DFT results

Q: What does transition-state theory on rev-vdW-DF2//r²SCAN+rVV10 give for Ge2H6 adsorbed on 2×1-reconstructed Si(100) with both atoms of each dimer terminated by one H apiece (at a gas pressure of 10 Pa, in a 1.18 nm² simulation cell) (remark: not checked against measurements)?
A: The log₁₀ of the equilibrium fractional surface coverage of the undissociated molecule at 250 °C, reactions excluded is -9.3.

Q: What does transition-state theory on HSE06-D3(BJ)//r²SCAN+rVV10 give for 1-octanethiol adsorbed on amorphous Al2O3 with 7.2×10¹⁴ OH/cm² (at a gas pressure of 10 Pa, in a 2.22 nm² simulation cell) (remark: not checked against measurements; one patch of a glass that a learned potential made; the slab has a lower form)?
A: The log₁₀ of the equilibrium fractional surface coverage of the undissociated molecule at 250 °C, reactions excluded is -2.7.

Q: What does transition-state theory on optB88-vdW//r²SCAN+rVV10 give for RuO4 adsorbed on a full inhibitor layer of benzotriazole (bound by benzotriazole → C6H4N3* + ½ H2; 5.0 per nm²) on bare TiN(100) (1.78 nm² cell, gas at 10 Pa) (remark: not checked against measurements; it binds more strongly between the inhibitors; the adsorbed precursor is ionized, so this holds only at about one per cell; with estimated vibrations)?
A: The log₁₀ of the equilibrium fractional surface coverage of the undissociated molecule at 250 °C, reactions excluded is -4.3.

Q: What does transition-state theory on ωB97M-V//r²SCAN+rVV10 give for tetrakis(dimethylamido)hafnium adsorbed on a full inhibitor layer of CF3COOH (bound by CF3COOH + OH* → C2O2F3* + H2O; 3.4 per nm²) on amorphous SiO2 with 4.1 OH per nm² (1.45 nm² cell, gas at 10 Pa) (remark: not checked against measurements; one patch of a glass that a learned potential made; the slab has a lower form; with estimated vibrations)?
A: The log₁₀ of the equilibrium fractional surface coverage of the undissociated molecule at 250 °C, reactions excluded is -12.8.

Q: What does transition-state theory on rev-vdW-DF2//r²SCAN+rVV10 give for Mo(CO)6 adsorbed on a full inhibitor layer of acetylacetone (enol) (bound by Hacac → C5H7O2* + ½ H2; 3.3 per nm²) on pristine Mo(110) (at a gas pressure of 10 Pa, in a 1.54 nm² simulation cell) (remark: not checked against measurements; with estimated vibrations)?
A: The log₁₀ of the equilibrium fractional surface coverage of the undissociated molecule at 250 °C, reactions excluded is -9.7.

Task: estimate the transition-state theory on r²SCAN+rVV10 result for tetrakis(dimethylamido)zirconium adsorbed on pristine Co(0001) (at a gas pressure of 10 Pa, in a 0.84 nm² simulation cell) (remark: crowded by its periodic images).
Answer: log₁₀ of the equilibrium fractional surface coverage of the undissociated molecule at 250 °C, reactions excluded 0.0

Q: What does transition-state theory on r²SCAN+rVV10 give for tricarbonyl(trimethylenemethane)ruthenium adsorbed on a full inhibitor layer of acetylacetone (enol) (bound by Hacac + OH* → C5H7O2* + H2O; 2.0 per nm²) on amorphous TiO2 with 4.1×10¹⁴ OH/cm² (at a gas pressure of 10 Pa, in a 1.46 nm² simulation cell) (remark: not checked against measurements; one patch of a glass that a learned potential made; with estimated vibrations)?
A: The log₁₀ of the equilibrium fractional surface coverage of the undissociated molecule at 250 °C, reactions excluded is -6.4.

Task: estimate the transition-state theory on ωB97M-V//r²SCAN+rVV10 result for bis(cyclopentadienyl)dimethylhafnium adsorbed on a full inhibitor layer of butanal (bound by butanal → C4H8O*; 0.9 per nm²) on amorphous Si3N4 with 4.3 NH2 and 4.3 NH per nm² (1.16 nm² cell, gas at 10 Pa) (remark: not checked against measurements; one patch of a glass that a learned potential made; the slab has a lower form; with estimated vibrations).
Answer: log₁₀ of the equilibrium fractional surface coverage of the undissociated molecule at 250 °C, reactions excluded -5.1

Q: What does transition-state theory on r²SCAN+rVV10 give for BCl3 adsorbed on bare (100)-oriented Si0.5Ge0.5 surface reconstructed into a p(2×2) pattern of tilted dimers (at a gas pressure of 10 Pa, in a 1.22 nm² simulation cell) (remark: not checked against measurements; one random arrangement of the alloy)?
A: The log₁₀ of the equilibrium fractional surface coverage of the undissociated molecule at 250 °C, reactions excluded is -8.0.

Q: What does transition-state theory on r²SCAN+rVV10 give for acetic acid adsorbed on NH2/NH3-terminated AlN(0001), with NH2 on 3/4 and NH3 on 1/4 of the topmost Al atoms (at a gas pressure of 10 Pa, in a 1.00 nm² simulation cell) (remark: not checked against measurements; the polar slab has an unscreened field)?
A: The log₁₀ of the equilibrium fractional surface coverage of the undissociated molecule at 250 °C, reactions excluded is -6.7.

Task: estimate the transition-state theory on rev-vdW-DF2//r²SCAN+rVV10 result for H2 adsorbed on a full inhibitor layer of hexafluoroacetylacetone (enol) (bound by Hhfac → C5HO2F6* + ½ H2; 2.0 per nm²) on pristine W(110) (at a gas pressure of 10 Pa, in a 1.48 nm² simulation cell) (remark: r2SCAN+rVV10 missed its lab check on layers' densities and losses; the adsorbed molecule has a nearly broken bond).
Answer: log₁₀ of the equilibrium fractional surface coverage of the undissociated molecule at 250 °C, reactions excluded -5.7

Q: What does transition-state theory on r²SCAN+rVV10 give for (cyclopentadienyl)tris(dimethylamido)hafnium adsorbed on a full inhibitor layer of butylphosphonic acid (bound by BuPO3H2 + OH* → PC4H10O3* + H2O; 3.3 per nm²), less one molecule per cell, on amorphous HfO2 with 6.7×10¹⁴ OH/cm² (at a gas pressure of 10 Pa, in a 1.19 nm² simulation cell) (remark: not checked against measurements; one patch of a glass that a learned potential made; with estimated vibrations)?
A: The log₁₀ of the equilibrium fractional surface coverage of the undissociated molecule at 250 °C, reactions excluded is -4.4.

Task: estimate the transition-state theory on optB88-vdW//r²SCAN+rVV10 result for (3-aminopropyl)triethoxysilane adsorbed on pristine Ru(0001) (at a gas pressure of 10 Pa, in a 1.01 nm² simulation cell) (remark: not checked against measurements; crowded by its periodic images).
Answer: log₁₀ of the equilibrium fractional surface coverage of the undissociated molecule at 250 °C, reactions excluded 0.0

Task: estimate the transition-state theory on HSE06-D3(BJ)//r²SCAN+rVV10 result for MoCl5 adsorbed on a full inhibitor layer of acetic acid (bound by AcOH + OH* → C2H3O2* + H2O; 3.9 per nm²), less one molecule per cell, on amorphous Ta2O5 with 4.7 OH per nm² (1.27 nm² cell, gas at 10 Pa) (remark: not checked against measurements; one patch of a glass that a learned potential made; the slab has a lower form; with estimated vibrations).
Answer: log₁₀ of the equilibrium fractional surface coverage of the undissociated molecule at 400 °C, reactions excluded -0.1

Task: estimate the transition-state theory on r²SCAN+rVV10 result for bis(ethylcyclopentadienyl)ruthenium adsorbed on a full inhibitor layer of pyridine (bound by pyridine → C5H4N* + ½ H2; 4.7 per nm²) on pristine Cu(111) (at a gas pressure of 10 Pa, in a 1.48 nm² simulation cell) (remark: not checked against measurements; with estimated vibrations).
Answer: log₁₀ of the equilibrium fractional surface coverage of the undissociated molecule at 250 °C, reactions excluded -9.2

Task: estimate the transition-state theory on HSE06-D3(BJ)//r²SCAN+rVV10 result for bis(ethylcyclopentadienyl)ruthenium adsorbed on a full inhibitor layer of acetylacetone (enol) (bound by Hacac + OH* → C5H7O2* + H2O; 2.8 per nm²), less one molecule per cell, on wurtzite-type CoO(0001) surface with a bridging OH coverage of 5.7 nm⁻² (model of the native oxide of Co) (at a gas pressure of 10 Pa, in a 1.40 nm² simulation cell) (remark: not checked against measurements; with estimated vibrations).
Answer: log₁₀ of the equilibrium fractional surface coverage of the undissociated molecule at 250 °C, reactions excluded -6.8